Computed values

| formula | symmetry | measured | method | remark | result |
|---|---|---|---|---|---|
| Ag$_{2}$GeMnS$_{4}$ | Pna2$_{1}$ | - | r2SCAN | - | silver 4d occupation number per atom 9.8; silver 4d band centre (filled states only, valence band top at zero) -3.05 eV; manganese 3d occupation number per atom 5.3; manganese 3d band centre (filled states only, valence band top at zero) -2.70 eV; germanium 4s occupation number per atom 1.2; germanium 4s band centre (filled states only, valence band top at zero) -10.58 eV |
| HfNi$_{6}$Sc$_{5}$ | Immm | - | r2SCAN | - | unscreened plasma frequency 5.50 eV; root-mean-square Fermi velocity 5.15 ×10⁵ m/s; ρλ 8.74 ×10⁻¹⁶ Ω m²; smallest principal plasma frequency 5.15 eV; ω$_{p}$,max 5.79 eV; product of resistivity and electron mean free path along the most favourable axis 7.99 ×10⁻¹⁶ Ω m² |
| Ga$_{2}$HfMgO$_{6}$ | R3 | - | r2SCAN | - | electric field gradient V$_{zz}$ at Mg 0.61 ×10²¹ V/m²; Mg-site field-gradient asymmetry parameter 0.00; modulus of the magnesium nuclear quadrupole coupling e²Qq/h 2.92 MHz; highest Mg NQR frequency 0.876 MHz; electric field gradient V$_{zz}$ at Hf 18.4 ×10²¹ V/m²; Hf-site field-gradient asymmetry parameter 0.00 |
| La2RuPd3Ge4 | P-4m2 | - | r2SCAN | - | mean Bader effective charge Q$_{B}$ of La 1.61 e; mean Bader effective charge Q$_{B}$ of Ru -0.51 e; mean Bader effective charge Q$_{B}$ of Pd -0.79 e; mean Bader effective charge Q$_{B}$ of Ge -0.08 e |
| GaNi$_{2}$Ta | P6$_{3}$/mmc | - | r2SCAN | - | elastic modulus c$_{11}$ 347 GPa; elastic modulus c$_{12}$ 160 GPa; elastic modulus c$_{13}$ 127 GPa; elastic modulus c$_{33}$ 395 GPa; elastic modulus c$_{44}$ 86.8 GPa |
| NaGd(SO4)2·H2O | P3221 | - | r2SCAN | - | sulfur 3p occupation number per atom 1.2; sulfur 3p band centre (filled states only, valence band top at zero) -5.97 eV; oxygen 2p occupation number per atom 4.9; oxygen 2p band centre (filled states only, valence band top at zero) -2.74 eV |
| ordered CrAs$_{0.75}$P$_{0.25}$ | Pmm2 | - | r2SCAN | - | heat of formation -0.44 eV per atom |
| BaY3(BO3)4 | R32 | - | HSE06 | - | theoretical band gap in one spin channel 6.78 eV |
| Cu$_{3}$Ga$_{4}$RuY$_{2}$ | P-4m2 | - | r2SCAN | metallic, and in good metals electrons carry most of the heat | bulk/shear modulus ratio 2.26; longitudinal wave speed c$_{L}$ 4.97 km s⁻¹; transverse elastic wave velocity v$_{t}$ 2.62 km s⁻¹; mean acoustic wave velocity 2.93 km s⁻¹; Θ$_{D}$ 340 K; minimum lattice thermal conductivity 0.86 W/m·K |
| Cu2MgSiTe3S | Cm | - | r2SCAN+rVV10 | - | B$_{0}$ 60 GPa |
| SnTiZr$_{3}$ | P2$_{1}$/c | - | r2SCAN | - | maximum local spin magnetic moment μ$_{spin}$ within a sphere 0.92 Bohr magnetons; stabilization energy of the best altermagnetic state over the best competing magnetic state -39 meV per magnetic atom |
| C16H18Br2N2Zn | P21/m | - | r2SCAN+rVV10 | - | electron effective mass along the a axis 2.9 m0; effective mass of electrons along the crystallographic b axis 4.9 m0 |
| Bi2Sn4Se7 | C2/m | - | r2SCAN+rVV10 | metallic, and in good metals electrons carry most of the heat | bulk/shear modulus ratio 1.89; longitudinal wave speed c$_{L}$ 3.14 km s⁻¹; transverse elastic wave velocity v$_{t}$ 1.75 km s⁻¹; mean acoustic wave velocity 1.95 km s⁻¹; Θ$_{D}$ 190 K; minimum lattice thermal conductivity 0.40 W/m·K |
| Mn3Si | Fm-3m | - | r2SCAN | - | B$_{0}$ 194 GPa |
| Au$_{3}$Ca$_{6}$N | P2$_{1}$/c | - | r2SCAN | - | mean Bader effective charge Q$_{B}$ of Ca 1.35 e; mean Bader effective charge Q$_{B}$ of Au -1.99 e; mean Bader effective charge Q$_{B}$ of N -2.11 e |
| InMg$_{3}$ | I4/mmm | InMg3 (AuCu3 type, Pm-3m): band gap = 0 eV (a metal, no gap) | r2SCAN | - | theoretical bandgap energy 0.00 eV |
| LaRh | P63/mmc | - | r2SCAN | - | La-5d N(E$_{F}$) per eV per La atom 0.37; La-4f N(E$_{F}$) per eV per La atom 0.031; Rh-4d N(E$_{F}$) per eV per Rh atom 0.073 |
| AgCuIrMg$_{3}$Y$_{3}$ | P-6 | - | r2SCAN | - | ε″ (interband, 0.5 eV) 86; ε″ (interband, 0.75 eV) 62; ε″ (interband, 1 eV) 38; ε″ (interband, 1.25 eV) 21; ε″ (interband, 1.5 eV) 22; ε″ (interband, 2 eV) 16 |
| Ca$_{4}$N$_{4}$Ti | P-1 | - | r2SCAN | - | valence-band separation E$_{v1}$ − E$_{v2}$ 0.10 eV |
| CsKMg$_{2}$P$_{2}$ | P4mm | - | r2SCAN+rVV10 | - | electron eff. mass (ab plane) 0.29 m0; m$_{e}$* along c 0.37 m0 |
| Cs$_{2}$Se$_{8}$Te | P-1 | - | r2SCAN+rVV10 | - | average atomic basin volume of cesium from Bader analysis 37.7 Å3; average atomic basin volume of tellurium from Bader analysis 34.1 Å3; average atomic basin volume of selenium from Bader analysis 32.9 Å3 |
| Ba$_{3}$Ga$_{4}$Pd$_{2}$ | P-6m2 | - | r2SCAN | - | nearest-neighbour Ga–Ga distance 2.54 Å; Pd–Ga nearest-neighbor distance 2.54 Å; nearest-neighbour Pd–Pd distance 2.54 Å; Ba–Pd nearest-neighbor distance 3.39 Å; Ba–Ga nearest-neighbor distance 3.54 Å |
| ClFINp | R3m | - | r2SCAN+rVV10 | - | mean Bader effective charge Q$_{B}$ of Np 2.11 e; mean Bader effective charge Q$_{B}$ of I -0.59 e; mean Bader effective charge Q$_{B}$ of Cl -0.72 e; mean Bader effective charge Q$_{B}$ of F -0.81 e |
| Sr2Ca2In2N | I41/amd | - | r2SCAN | - | reflectance (λ = 450 nm) 42 %; reflectance (λ = 550 nm) 48 %; reflectance (λ = 633 nm) 54 %; reflectance (λ = 650 nm) 54 % |